First-principles data

compound  system  method  remark  result
Si3H8 adsorbed on Si-terminated NiSi2(111) precovered with 15.6 Ni per nm²  1.15 nm² cell  rev-vdW-DF2  an adsorbate has partly split; it may split as it lands  net Bader charge on the adsorbate 0.19 e; work function change on adsorption 0.08 eV; highest harmonic wavenumber of the adsorbate 2091 cm-1
CH3CHOH adsorbed on PF3-precovered Mo(110) with 3.6 PF3 per nm²  supercell area of 1.12 nm²  rev-vdW-DF2  -  net Bader charge on the adsorbate -0.34 e; work function change on adsorption -0.36 eV; highest harmonic wavenumber of the adsorbate 3492 cm-1
SiH2I on the Si-terminated tetragonal MoSi2(112) surface at an initial Br coverage of 6.5 atoms/nm²  supercell area of 1.24 nm²  rev-vdW-DF2  the surface itself rearranges; the layer has a lower arrangement that the search missed  net Bader charge on the adsorbate 0.10 e; work function change on adsorption -0.21 eV; highest harmonic wavenumber of the adsorbate 2222 cm-1
N2 on the clean bixbyite In2O3(111) surface  molecular adsorption, coverage 0.56 nm⁻²  r2SCAN+rVV10  -  net Bader charge on the adsorbate -0.01 e; vacuum level shift on adsorption -0.08 eV
C2H4 adsorbed on hydroxylated wurtzite ZnO(0001) with 5.6 bridging OH per nm²  molecular adsorption, coverage 0.92 nm⁻²  r2SCAN+rVV10  the slab has an unscreened polarization field; a bond of the surface opens  net Bader charge on the adsorbate 0.08 e; vacuum level shift on adsorption 0.92 eV
Pt(CH3)2(CO)2 adsorbed on Si-terminated PtSi(011) (axes b < a < c) with 5.7 I per nm² adsorbed beforehand  supercell area of 1.58 nm²  rev-vdW-DF2  the surface itself rearranges  net Bader charge on the adsorbate -0.04 e; work function change on adsorption 0.03 eV; highest harmonic wavenumber of the adsorbate 3045 cm-1
atomic N adsorbed on β-Si3N4(0001) with 6.0 Si-H and 6.0 NH per nm²  adsorbate density 0.67 nm^-2  r2SCAN+rVV10  at best metastable, as a reacted form is lower in r2SCAN+rVV10; a bond of the surface opens  net Bader charge on the adsorbate -1.01 e; vacuum level shift on adsorption -0.04 eV; magnitude of the adsorbate's Hirshfeld spin moment 0.49 μB
NH2NH adsorbed on Ru(10-15) precovered with 1.2 dmbd per nm²  1.69 nm² cell, dmbd: 2,3-dimethylbutadiene  rev-vdW-DF2  -  net Bader charge on the adsorbate -0.30 e; work function change on adsorption -0.41 eV; highest harmonic wavenumber of the adsorbate 3356 cm-1
atomic Cl adsorbed on Si-terminated IrSi(011) (axes b < a < c) precovered with 5.1 OH per nm²  supercell area of 1.57 nm²  rev-vdW-DF2  -  net Bader charge on the adsorbate -0.39 e; work function change on adsorption 0.06 eV; highest harmonic wavenumber of the adsorbate 232 cm-1
N2 adsorbed on Rh(111) precovered with 3.0 CH2CHCH2 per nm²  1.01 nm² cell  rev-vdW-DF2  -  net Bader charge on the adsorbate -0.25 e; work function change on adsorption 0.22 eV; highest harmonic wavenumber of the adsorbate 2109 cm-1
AlH3(N(CH3)3) adsorbed on Al-terminated θ-CuAl2(001) precovered with 1.1 hfac per nm²  1.83 nm² cell, hfac: hexafluoroacetylacetonate  rev-vdW-DF2  -  net Bader charge on the adsorbate -0.55 e; work function change on adsorption -0.74 eV; highest harmonic wavenumber of the adsorbate 3054 cm-1
Sc(acac)3 adsorbed on Al/Sc-terminated Al3Sc(111) precovered with 10.3 Sc per nm²  2.03 nm² cell, acac: acetylacetonate  rev-vdW-DF2  the surface itself rearranges; it may split as it lands  net Bader charge on the adsorbate -8.14 e; work function change on adsorption -0.43 eV; highest harmonic wavenumber of the adsorbate 3011 cm-1
Al(C2H5)3 adsorbed on Al-terminated Al3Ti(110) precovered with 2.9 CH3CH(CH3)O per nm²  1.4 nm² cell  rev-vdW-DF2  an adsorbed state may be short-lived  net Bader charge on the adsorbate -0.27 e; work function change on adsorption 0.48 eV; highest harmonic wavenumber of the adsorbate 2991 cm-1
SiH3N(CH3)2 on the CO-modified CoSi2(111) slab (silicon termination, initial CO surface density 3.6 per nm²)  supercell area of 1.12 nm²  rev-vdW-DF2  -  net Bader charge on the adsorbate 0.00 e; work function change on adsorption -0.99 eV; highest harmonic wavenumber of the adsorbate 3026 cm-1
cyclo[C(CH3)(SiCl)CHCHCHCH] adsorbed on Si-terminated ZrSi2(021) (axes c < a < b)  -  rev-vdW-DF2  -  net Bader charge on the adsorbate -0.95 e; work function change on adsorption (one adsorbate per 0.92 nm²) -0.47 eV; highest harmonic wavenumber of the adsorbate 3125 cm-1
Ta(NtBu)(NEt2)3 adsorbed on bare Si0.5Ge0.5(100), with buckled dimers (p(2×2))  coverage 0.41 per nm², intact  r2SCAN+rVV10  partly dissociated, with a bond stretched by over 18%; one random arrangement of the alloy  net Bader charge on the adsorbate -0.33 e; vacuum level shift on adsorption -0.96 eV
Ta(NMe2)5 adsorbed on bare GaN(10-10)  molecular adsorption, coverage 0.55 nm⁻²  r2SCAN+rVV10  at best metastable, as a reacted form is lower in r2SCAN+rVV10  net Bader charge on the adsorbate 0.13 e; vacuum level shift on adsorption -1.13 eV
SiH2Cl adsorbed on Co/Si-terminated CoSi(100) precovered with 3.4 CH2CHCH2 per nm²  1.17 nm² cell  rev-vdW-DF2  the layer rearranges into a higher form than its reference, and a lower one may exist  net Bader charge on the adsorbate -0.09 e; work function change on adsorption 0.20 eV; highest harmonic wavenumber of the adsorbate 2098 cm-1
Hf(CH3OH)(MeCp)2(NH) adsorbed on Hf/N-terminated HfN(100)  -  rev-vdW-DF2  a pose with a barely broken bond is lower; some starts fell apart, so it may be short-lived  net Bader charge on the adsorbate -1.39 e; work function change on adsorption (one adsorbate per 1.54 nm²) -0.14 eV; highest harmonic wavenumber of the adsorbate 3418 cm-1
atomic H adsorbed on Si-terminated C54-TiSi2(111) precovered with 1.7 C6H6 per nm²  supercell area of 1.82 nm²  rev-vdW-DF2  -  net Bader charge on the adsorbate -0.60 e; work function change on adsorption 0.00 eV; highest harmonic wavenumber of the adsorbate 1375 cm-1
CCHCHCHCHC adsorbed on the Al/Ru termination of RuAl(110)  -  rev-vdW-DF2  -  net Bader charge on the adsorbate -1.72 e; work function change on adsorption (one adsorbate per 1.01 nm²) -0.62 eV; highest harmonic wavenumber of the adsorbate 3032 cm-1
Al(acac) adsorbed on Al-terminated NiAl(100)  acac: acetylacetonate  rev-vdW-DF2  -  net Bader charge on the adsorbate -1.65 e; work function change on adsorption (one adsorbate per 1.0 nm²) -0.62 eV; highest harmonic wavenumber of the adsorbate 3054 cm-1
COOH adsorbed on Ir(111) precovered with 3.9 CO per nm²  1.03 nm² cell  rev-vdW-DF2  -  net Bader charge on the adsorbate -0.24 e; work function change on adsorption -0.04 eV; highest harmonic wavenumber of the adsorbate 3586 cm-1
CH4 on the fluorinated hexagonal La2O3(0001) surface (F coverage 15.0 per nm²)  molecular adsorption, coverage 0.83 nm⁻²  r2SCAN+rVV10  one of several forms of this termination; the surface is metastable, as it has a lower form  net Bader charge on the adsorbate 0.02 e; vacuum level shift on adsorption -0.26 eV